Simulation summary

| crystal | symmetry | system | theory | remark | result | measured |
|---|---|---|---|---|---|---|
| rhombohedral ErO6TeTl3 | R-3c | - | r²SCAN | 4f moments left out | magnetic moment per atom 0.00 μB/atom | - |
| Si: the Si(001) surface with 1 Ge and 3 H added, structure a29d19 | - | - | Our DFT code (PBEsol) | - | energy difference ΔE with respect to the starting configuration 1.21 eV | - |
| rhombohedral O6RhScSr3 | R-3c | ion: Cu, by: interstitial, directions: 1 | LDA (on a learned potential's structures, which DFT didn't relax again where its forces were small, with any size correction from that potential's own relaxations) | - | diffusion barrier for interstitial Cu 0.70 eV | - |
| orthorhombic CaNiSi2 | Cmcm | - | r²SCAN | - | theoretical density 3.86 g/cm³; energy relative to competing phases -12 meV per atom; cohesive energy of the solid 4.63 eV per atom; total density of states (TDOS) at E_F 0.39 per eV per atom | - |
| HfN on 2.6 nm HfO2 and 0.5 nm SiO2, oxygen plane with 2 C and 1 N, second plane with 2 vacant | - | - | VASP (PBE) | - | transistor threshold voltage V_TH -0.0987 V; log10 of the gate leakage current density -4.40 A/cm²; WF_eff 4.11 eV | - |
| B1 zinc oxide | - | - | r²SCAN | - | theoretical density 6.94 g/cm³; energy relative to competing phases 102 meV per atom; cohesive energy of the solid 3.66 eV per atom | density = 6.91 g/cm³ (rock salt); ZnO (hexagonal, P63mc): cohesive energy = 3.7563 eV per atom (0 K) |
| cubic O3PaRb | Pm-3m | (110) facet | r²SCAN | - | E_surf 1.06 J m⁻² | - |
| MgO: MgO with 2 B and 1 H added, and 3 Mg removed, in charge state −2, structure 110d0b | - | - | Our DFT code (PBEsol) | - | energy difference ΔE with respect to the starting configuration 1.04 eV | - |
| germanium (111) surface strained by +2.5% with CH3 groups on two thirds of its sites and hydrogen on the rest | - | - | GGA-PBEsol | counted from the hydrogen-terminated face | additional surface stress 0.00994 N/m | - |
| rhombohedral Al2O15Re2V2 | R32 | - | r²SCAN | - | theoretical density 3.90 g/cm³; energy relative to competing phases -4 meV per atom; cohesive energy of the solid 5.89 eV per atom | - |
| HF + O=C(O)C(F)(F)Cl (240 °C, 15000 Pa) | - | - | PySCF (B3LYP, small basis) | the pressure is the additive's, beside 1,000 Pa of HF | additive-assisted transition-state energy on nitride -0.43 eV; fraction of the nitride etch rate due to the additive 0.89; energy of the additive-mediated transition state on the oxide surface 0.07 eV; log₁₀ S (selectivity for nitride) 2.79 | - |
| monoclinic CF2La3N | P2_1/m | - | r²SCAN | - | theoretical density 6.21 g/cm³; energy relative to competing phases 64 meV per atom; cohesive energy of the solid 5.94 eV per atom | - |
| YSF | P-3m1 | - | r²SCAN | - | magnetic moment per atom 0.00 μB/atom | - |
| monoclinic Br2FIn | C2/m | - | r2SCAN+rVV10, averaged at 300 K | - | ⟨m_h*⟩ 2.57 m₀ | - |
| CsScO2 | R-3m | - | r²SCAN | - | atomic volume 16.1 Å3/atom | - |
| rhombohedral BaBe6Ni12 | R-3m | (10-10) facet, NSP calculation | r²SCAN | - | E_surf 2.04 J m⁻² | - |
| tetragonal AlKPt | P4/nmm | - | r2SCAN+rVV10 | - | atomic volume 24.3 Å3/atom | - |
| rhombohedral LuNaO2 | R-3m | - | r²SCAN | - | shear modulus G 66 GPa; modulus of elasticity in tension 162 GPa | - |
| tetragonal AuBiRa | I4_1md | (110) facet | r2SCAN+rVV10 | - | workfunction 3.47 eV | - |
| tetragonal ditungsten boride (W2B) | I4/mcm | - | GGA-PBE | - | enthalpy of formation -0.26 eV per atom | formation enthalpy = -65.3 kJ/mol, or -0.226 eV/atom (tetragonal C16 CuAl2-type, 298 K) |
| GaAs doped to 10^17.6 cm⁻³ with beryllium and grown at 600 °C with the anion chemical potential a fraction 0.5 of the way from the anion-poor to the anion-rich limit | - | - | Our DFT code (r2SCAN) | in holes, at the solubility limit | log10 of the doping limit in cm⁻³ 20.37 | - |
| ⅔ F + ⅓ H on diamond (111) at +1% strain | - | - | GGA-PBEsol | - | grafting reaction energy 0.686 eV per site | - |
| rhombohedral sodium azide (NaN3) | R-3m | - | r2SCAN+rVV10 | - | magnetic moment per atom 0.00 μB/atom | - |
| HS–Si(O)–O–Si–CN surface dimer at +0.5% strain | - | - | GGA-PBE | - | ΔE(strain + steric) 0.87 eV per dimer | - |
| monoclinic I6In2Zr | P2_1/c | gap: HSE06, wavelength: 589, thickness: 500 | PBE with spin-orbit coupling, by independent particles and with the shift to HSE06's gap | - | ε_∞ (IPA+SOC) 7.24 | - |
| Ra2ThC6 | C2/c | - | the learned potential PET-MAD, at its own relaxed structure and not DFT's | - | MLIP-relaxed volume 20.99 Å3/atom; formation energy from a machine learning potential at its own optimized geometries -0.026 eV per atom | - |
| rhombohedral F6InTl | R-3 | - | HSE | - | calculated band gap 4.75 eV | - |
| TiC/1.8 nm HfO2/0.74 nm SiO2 gate stack with 1 N in the O layer | - | - | PBEsol interface lineup with HSE06 oxide band edges | - | WF_eff 3.84 eV | - |
| tetragonal Ge2LaRu2 | I4/mmm | (001) facet | learned potential, on a structure that it relaxed and DFT didn't | - | N adsorption energy from a machine-learned potential (structure relaxed with the same potential) 1.06 eV; O adsorption energy from a machine-learned potential (structure relaxed with the same potential) -0.56 eV; ΔE_ads(N*) − ΔE_ads(O*) (MLFF energies, MLFF-optimised structures) 1.62 eV | - |
| trigonal Eu2F2N | P-3m1 | face: (0 0 1) | r²SCAN | - | A({0001})/A_total from the Wulff construction 44 % | - |
| surface made up of NC–Si–NH–Si–H dimers | - | - | GGA-PBE | - | ΔE(strain + steric) 0.21 eV per dimer; E_ion 6.08 eV | - |
| cubic InPt | P2_13 | - | r²SCAN | - | atomic volume 18.0 Å3/atom | - |